With DFT-r2SCAN, we obtain for the B_Si–B_Si center in zincblende SiC (3C polytype, charge -1, Cs symmetry, local vibrational mode: the 3rd highest of 4, mostly of atoms other than the defect's B and B, in a phonon gap) a kinetic energy fraction of the mode localized on the larger contributor of the 2 C neighbors at 1.76 Å from the defect B of 0.28, a squared amplitude of the normalised mass-weighted eigenvector on a C atom 1.76 Å from the defect B, smaller of 2 such values of 0.21, a fraction of the mode's kinetic energy on the defect B atom that is farther from its nearest C of 0.06, a fraction of the mode's kinetic energy on a C atom 1.81 Å from the defect's B atom of 0.06, a fraction of the mode's kinetic energy on a C atom 1.67 Å from the defect's B atom of 0.03 and a kinetic energy fraction of the mode localized on the larger contributor of the 2 C neighbors at 1.66 Å from the defect B of 0.03.
With DFT-r2SCAN, we obtain for the O_P–Si_In center in InP (charge +2, Cs symmetry, local vibrational mode: the 3rd highest of 7 found about its light atoms) (remark: the defect has a further local mode, which wasn't calculated) a fractional contribution of the defect's silicon atom to the kinetic energy of the mode of 0.50, a kinetic energy fraction of the mode localized on the larger contributor of the 2 P neighbors at 2.32 Å from the defect Si of 0.15, a squared amplitude of the normalised mass-weighted eigenvector on a P atom 2.32 Å from the defect Si, smaller of 2 such values of 0.15, a fractional contribution of the defect's oxygen atom to the kinetic energy of the mode of 0.13, a fraction of the mode's kinetic energy on a P atom 2.40 Å from the defect's Si atom of 0.04 and a vibration angle of the defect's Si atom from a ⟨100⟩ direction of 8 degrees.
Calculations on the Be_Ga–V_As center in CuAu-I ordered InGaAs2 (In and Ga in alternate (001) planes (the real alloy is mostly random), charge +2, Cs symmetry, local vibrational mode: the highest of 3, mainly a stretch of As-Be) with DFT-r2SCAN yield a fractional contribution of the defect's beryllium atom to the kinetic energy of the mode of 0.93, a fraction of the mode's kinetic energy on one As atom 2.21 Å from the defect Be atom of 0.05 and a polar angle θ of the displacement relative to c (defect Be) of 39 degrees.
With DFT-r2SCAN, we obtain for the Be_Ga–F_O center in beta-Ga2O3 (C2/m, No. 12) (charge 0, at a 4-fold site of Ga and a 3-fold site of O, Cs symmetry, local vibrational mode: the highest of 2) a fractional contribution of the defect's beryllium atom to the kinetic energy of the mode of 0.69, a kinetic energy distribution (KED) fraction for the more strongly contributing of 2 O atoms located 1.57 Å from the defect Be of 0.13 and a fraction of the mode's kinetic energy on an O atom 1.57 Å from the defect's Be (smaller fraction of 2 such atoms) of 0.12.
Calculations on the F_O–H_i center in zircon (ZrSiO4) (charge 0, C1 symmetry, local vibrational mode: the 4th highest of 4, a bend or wag of H across its bond to Si, in a phonon gap) with DFT-r2SCAN yield a fractional contribution of the defect's hydrogen atom to the kinetic energy of the mode of 0.55, a squared amplitude of the normalized mass-weighted eigenvector on a nearby O atom (larger value of 2 such atoms) of 0.12, a fraction of the mode's kinetic energy on a Si atom 1.46 Å from the defect's H atom of 0.10, a mode kinetic energy fraction on the smaller contributor of 2 nearby O atoms of 0.09, a fraction of the mode's kinetic energy on one O atom 2.53 Å from the defect F atom of 0.04 and a polar angle θ of the displacement relative to c (defect H) of 41 degrees.
With DFT-r2SCAN, we obtain for the C_Si–V_Si center in zincblende SiGe (an ordered alloy, charge +1, Cs symmetry, local vibrational mode: the highest of 3) (remark: the cell may be too small; may depend on the cell's size and k-points) a fractional contribution of the defect's carbon atom to the kinetic energy of the mode of 0.93, a fraction of the mode's kinetic energy on a Ge atom 2.05 Å from the defect's C atom of 0.04 and a vibration angle of the defect's C atom from a ⟨111⟩ direction of 26 degrees.
With DFT-r2SCAN, we obtain for Cl on Se's site next to O on Se's site in 2H-WSe2 (P63/mmc) (2H polytype, at the measured lattice, charge 0, Cs symmetry, local vibrational mode: the 3rd highest of 4) a fractional contribution of the defect's oxygen atom to the kinetic energy of the mode of 0.91, a fractional contribution of the defect's chlorine atom to the kinetic energy of the mode of 0.03, a fraction of the mode's kinetic energy on a W atom 2.06 Å from the defect's O atom of 0.03 and a polar angle θ of the displacement relative to c (defect O) of 22 degrees.
Calculations on Li on Ga's site next to Mn on Ga's site in wurtzite GaN (P63mc) (charge 0, Cs symmetry, local vibrational mode: the highest of 7, mostly of atoms other than the defect's Li) with DFT-r2SCAN yield a fraction of the mode's kinetic energy on one N atom 2.21 Å from the defect Li atom of 0.67, a kinetic energy fraction of the mode localized on a Mn atom near the defect of 0.13 and a fraction of the mode's kinetic energy on one N atom 2.00 Å from the defect Li atom of 0.03.
With DFT-r2SCAN, we obtain for Mg on Si's site next to Ti on Si's site in beta-Si3N4 (P63/m) (charge -1, C1 symmetry, local vibrational mode: the highest of 4, mostly of atoms other than the defect's Mg) a fraction of the mode's kinetic energy on one N atom 1.93 Å from the defect Mg atom of 0.74, a squared amplitude of the normalized mass-weighted eigenvector on a nearby Si atom (larger value of 2 such atoms) of 0.09 and a mode kinetic energy fraction on the smaller contributor of 2 nearby Si atoms of 0.07.
Calculations on the O_P–H_i center in GaP (charge 0, C3v symmetry, local vibrational mode: the 3rd highest of 4, shared by the defect's O and H, 2-fold degenerate) with DFT-r2SCAN (remark: the cell may be too small) yield a fractional contribution of the defect's oxygen atom to the kinetic energy of the mode of 0.56, a fractional contribution of the defect's hydrogen atom to the kinetic energy of the mode of 0.12, a fraction of the mode's kinetic energy on a nearby P atom (largest contribution among 3 such atoms) of 0.06, a mode kinetic energy fraction on the 2nd-largest contributor of 3 nearby P atoms of 0.06 and a fractional contribution of a nearby phosphorus atom to the kinetic energy of the mode (3rd highest of 3 such contributions) of 0.06.
With DFT-r2SCAN, we obtain for the Ta_Hf–H_i center in orthorhombic HfO2 (Pca21, No. 29) (charge -3, C1 symmetry, local vibrational mode: the 3rd highest of 3) (remark: may lie within the host's longitudinal optical band) a fractional contribution of the defect's hydrogen atom to the kinetic energy of the mode of 0.41, a fraction of the mode's kinetic energy on one O atom 2.07 Å from the defect H atom of 0.12, a squared amplitude of the normalized mass-weighted eigenvector on a nearby O atom (larger value of 2 such atoms) of 0.08, a mode kinetic energy fraction on the smaller contributor of 2 nearby O atoms of 0.08, a fraction of the mode's kinetic energy on one O atom 2.18 Å from the defect H atom of 0.04 and a fraction of the mode's kinetic energy on one O atom 2.20 Å from the defect H atom of 0.02.
With DFT-r2SCAN, we obtain for the Hf_La–N_O center in A-type La2O3 (charge +3, at a 4-fold site of O, C1 symmetry, local vibrational mode: the only one found about its light atoms, mainly a stretch of O-N) a fractional contribution of the defect's nitrogen atom to the kinetic energy of the mode of 0.54, a fraction of the mode's kinetic energy on one O atom 1.37 Å from the defect N atom of 0.46 and a polar angle θ of the displacement relative to c (defect N) of 58 degrees.
With DFT-r2SCAN, we obtain for the P_Ge–S_Ge center in Ge (at the measured lattice, charge +1, C3v symmetry, local vibrational mode: the 2nd highest of 2, 2-fold degenerate) a fractional contribution of the defect's sulfur atom to the kinetic energy of the mode of 0.64, a largest single-atom fractional contribution to the mode kinetic energy among the 3 Ge neighbors 2.37 Å away from the S of the defect of 0.07, a fraction of the mode's kinetic energy on a Ge atom 2.37 Å from the defect's S atom (2nd largest fraction among 3 such atoms) of 0.07 and a fraction of the mode's kinetic energy on a Ge atom 2.37 Å from the defect's S atom (3rd largest fraction among 3 such atoms) of 0.07.
Calculations on the Al_Y–N_O center in cubic Y2O3 (Ia-3, No. 206) (charge +3, C1 symmetry, local vibrational mode: the 3rd highest of 6) with DFT-r2SCAN yield a fraction of the mode's kinetic energy on one O atom 1.77 Å from the defect Al atom of 0.35, a fractional contribution of the defect's aluminum atom to the kinetic energy of the mode of 0.20, a fraction of the mode's kinetic energy on one O atom 1.78 Å from the defect Al atom of 0.18, a fraction of the mode's kinetic energy on one O atom 1.76 Å from the defect Al atom of 0.12, a fractional contribution of the defect's nitrogen atom to the kinetic energy of the mode of 0.07 and a fraction of the mode's kinetic energy on one O atom 1.48 Å from the defect N atom of 0.03.
Calculations on As on Ga's site next to Be on Ga's site in zinc-blende GaAs (F-43m) (charge 0, Cs symmetry, local vibrational mode: the 2nd highest of 3) with DFT-r2SCAN yield a fractional contribution of the defect's beryllium atom to the kinetic energy of the mode of 0.93, a fraction of the mode's kinetic energy on one As atom 2.29 Å from the defect Be atom of 0.03 and a vibration angle of the defect's Be atom from a ⟨100⟩ direction of 13 degrees.
With DFT-r2SCAN, we obtain for the Y_Ti–H_i center in anatase TiO2 (charge 0, C1 but nearly Cs symmetry, local vibrational mode: the highest of 2, mainly a stretch of O-H) a fractional contribution of the defect's hydrogen atom to the kinetic energy of the mode of 0.94, a fraction of the mode's kinetic energy on one O atom 0.97 Å from the defect H atom of 0.06 and a polar angle θ of the displacement relative to c (defect H) of 76 degrees.
Calculations on the C_As–Si_B center in cubic BAs (charge 0, C3v symmetry, local vibrational mode: the 4th highest of 9, mostly of atoms other than the defect's C and Si, 2-fold degenerate, in a phonon gap) with DFT-r2SCAN yield a mode kinetic energy fraction on the 4th-largest contributor of 4 nearby B atoms of 0.04.
With DFT-r2SCAN, we obtain for the point defect B_Ge in α-quartz GeO2 (P3121, No. 152) (charge -1, C2 symmetry, local vibrational mode: the 2nd highest of 4, in a phonon gap) a fractional contribution of the defect's boron atom to the kinetic energy of the mode of 0.38, a fraction of the mode's kinetic energy on one O atom 1.47 Å from the defect B atom of 0.13, a fraction of the mode's kinetic energy on one O atom 1.48 Å from the defect B atom of 0.13, a kinetic energy distribution (KED) fraction for the more strongly contributing of 2 O atoms located 1.49 Å from the defect B of 0.10, a fraction of the mode's kinetic energy on an O atom 1.49 Å from the defect's B (smaller fraction of 2 such atoms) of 0.09 and a polar angle θ of the displacement relative to c (defect B) of 14 degrees.
With DFT-r2SCAN, we obtain for the Ca_Al–H_i center in AlN (charge 0, Cs symmetry, local vibrational mode: the highest of 3, mainly a stretch of N-H) a fractional contribution of the defect's hydrogen atom to the kinetic energy of the mode of 0.94, a fraction of the mode's kinetic energy on one N atom 1.02 Å from the defect H atom of 0.06 and a polar angle θ of the displacement relative to c (defect H) of 71 degrees.
With DFT-r2SCAN, we obtain for B on Mg's site next to Ti on Mg's site in MgO (Fm-3m) (charge +1, C1 symmetry, local vibrational mode: the highest of 4, mainly a stretch of O-B) a fractional contribution of the defect's boron atom to the kinetic energy of the mode of 0.74, a fraction of the mode's kinetic energy on one O atom 1.39 Å from the defect B atom of 0.18, a kinetic energy distribution (KED) fraction for the more strongly contributing of 2 O atoms located 1.41 Å from the defect B of 0.03, a fraction of the mode's kinetic energy on an O atom 1.41 Å from the defect's B (smaller fraction of 2 such atoms) of 0.03 and a vibration angle of the defect's B atom from a ⟨111⟩ direction of 19 degrees.
Calculations on the C_O–N_O center in monoclinic ZrO2 (charge +1, at a 3-fold site of O, C1 symmetry, local vibrational mode: the only one, mainly a stretch of N-C) with DFT-r2SCAN yield a fractional contribution of the defect's carbon atom to the kinetic energy of the mode of 0.56 and a fractional contribution of the defect's nitrogen atom to the kinetic energy of the mode of 0.43.
Calculations on the Si_Hf–Ta_Hf center in HfZrO4 (Pc, No. 7) (polar orthorhombic phase, Hf and Zr in alternate (001) planes, charge +1, C1 symmetry, local vibrational mode: the highest of 3, mainly a stretch of O-Si) with DFT-r2SCAN yield a fraction of the mode's kinetic energy on one O atom 1.64 Å from the defect Si atom of 0.51, a fractional contribution of the defect's silicon atom to the kinetic energy of the mode of 0.34, a fraction of the mode's kinetic energy on one O atom 1.67 Å from the defect Si atom of 0.04 and a fraction of the mode's kinetic energy on one O atom 1.69 Å from the defect Si atom of 0.03.
With DFT-r2SCAN, we obtain for the Mo_In–Si_In center in cubic In2O3 (charge +2, C1 symmetry, local vibrational mode: the highest of 4 found about its light atoms, mainly a stretch of O-Si) a fraction of the mode's kinetic energy on one O atom 1.68 Å from the defect Si atom of 0.60, a fractional contribution of the defect's silicon atom to the kinetic energy of the mode of 0.32 and a vibration angle of the defect's Si atom from a ⟨111⟩ direction of 16 degrees.
With DFT-r2SCAN, we obtain for the C_Al–Ga_Al center in alpha-Al2O3 (charge +3, C1 symmetry, local vibrational mode: the 2nd highest of 3) a fractional contribution of the defect's carbon atom to the kinetic energy of the mode of 0.74, a kinetic energy distribution (KED) fraction for the more strongly contributing of 2 O atoms located 1.30 Å from the defect C of 0.13, a fraction of the mode's kinetic energy on an O atom 1.30 Å from the defect's C (smaller fraction of 2 such atoms) of 0.09 and a polar angle θ of the displacement relative to c (defect C) of 88 degrees.